Calculated properties

When an In₀.₇₅Al₀.₂₅As₀.₄₃₇₅P₀.₅₆₂₅/Ga₀.₅₆₂₅In₀.₄₃₇₅As heterostructure on InP(001) is calculated with HSE06 + spin-orbit coupling, the conduction-band offset (Ga0.5625In0.4375As minus In0.75Al0.25As0.4375P0.5625) is -0.422 eV, the valence-band offset (In0.75Al0.25As0.4375P0.5625 minus Ga0.5625In0.4375As) is -0.366 eV, the computed band gap Eg of In₀.₇₅Al₀.₂₅As₀.₄₃₇₅P₀.₅₆₂₅ is 1.415 eV and the computed band gap Eg of Ga0.5625In0.4375As is 0.627 eV. We ran HSE06 + spin-orbit coupling on an AlSb₀.₅₆₂₅P₀.₄₃₇₅/Al₀.₆₈₇₅In₀.₃₁₂₅As heterostructure on AlAs₀.₆₈₇₅Sb₀.₃₁₂₅(001) and found that its conduction-band offset (Al0.6875In0.3125As minus AlSb0.5625P0.4375) is 0.108 eV, its valence-band offset (AlSb0.5625P0.4375 minus Al0.6875In0.3125As) is 0.337 eV, its computed band gap Eg of AlSb0.5625P0.4375 is 1.393 eV and its computed band gap Eg of Al0.6875In0.3125As is 1.838 eV. When an Ag₀.₅Na₀.₅TaO₃/Ba₀.₅Pb₀.₅Hf₀.₂₅Ti₀.₇₅O₃ heterostructure on Ba₀.₅Pb₀.₅Hf₀.₂₅Ti₀.₇₅O₃(001) is calculated with a dielectric-dependent hybrid + spin-orbit coupling (remark: this method failed a lab check: barrier for electrons), the conduction-band offset (Ba0.5Pb0.5Hf0.25Ti0.75O3 minus Ag0.5Na0.5TaO3) is -0.478 eV. When an AlP0.125As0.875/GaSb0.1875As0.8125 heterostructure on GaSb0.1875As0.8125(001) is calculated with HSE06 + spin-orbit coupling, the conduction-band offset (GaSb0.1875As0.8125 minus AlP0.125As0.875) is -0.101 eV, the valence-band offset (AlP0.125As0.875 minus GaSb0.1875As0.8125) is -0.789 eV, the computed band gap Eg of AlP0.125As0.875 is 1.825 eV and the computed band gap Eg of GaSb0.1875As0.8125 is 0.935 eV. When a Ge₀.₅₆₂₅Si₀.₄₃₇₅/Ge₀.₄₀₆₂₅Si₀.₅₉₃₇₅ heterostructure on Ge(001) is calculated with HSE06 + spin-orbit coupling, the conduction-band offset (Ge0.40625Si0.59375 minus Ge0.5625Si0.4375) is -0.156 eV, the valence-band offset (Ge0.5625Si0.4375 minus Ge0.40625Si0.59375) is 0.071 eV, the computed band gap Eg of Ge0.5625Si0.4375 is 0.699 eV and the computed band gap Eg of Ge0.40625Si0.59375 is 0.614 eV. When an Al₀.₆₂₅In₀.₃₇₅P/AlSb₀.₃₁₂₅P₀.₆₈₇₅ heterostructure on GaAs₀.₈₁₂₅P₀.₁₈₇₅(001) is calculated with HSE06 + spin-orbit coupling, the conduction-band offset (AlSb0.3125P0.6875 minus Al0.625In0.375P) is -0.126 eV, the valence-band offset (Al0.625In0.375P minus AlSb0.3125P0.6875) is -0.735 eV, the computed band gap Eg of Al0.625In0.375P is 2.192 eV and the computed band gap Eg of AlSb0.3125P0.6875 is 1.331 eV. We ran HSE06 + spin-orbit coupling on a GaSb₀.₈₁₂₅As₀.₁₈₇₅/AlSb heterostructure on InAs(001) and found that its conduction-band offset (AlSb minus GaSb0.8125As0.1875) is 0.618 eV, its valence-band offset (GaSb0.8125As0.1875 minus AlSb) is 0.380 eV, its computed band gap Eg of GaSb0.8125As0.1875 is 0.422 eV and its computed band gap Eg of AlSb is 1.419 eV. When a Ge₀.₇₁₈₇₅Si₀.₂₈₁₂₅/Ge₀.₃₁₂₅Si₀.₆₈₇₅ heterostructure on Si₀.₅Ge₀.₅(001) is calculated with HSE06 + spin-orbit coupling, the conduction-band offset (Ge0.3125Si0.6875 minus Ge0.71875Si0.28125) is -0.319 eV, the valence-band offset (Ge0.71875Si0.28125 minus Ge0.3125Si0.6875) is 0.341 eV, the computed band gap Eg of Ge0.71875Si0.28125 is 0.870 eV and the computed band gap Eg of Ge0.3125Si0.6875 is 0.893 eV.